| Formula | Symmetry | Functional | Energy of formation [eV/atom] |
|---|---|---|---|
| tetragonal HoSb₂O₄Cl | P4/mmm | r2SCAN meta-GGA | -2.27 |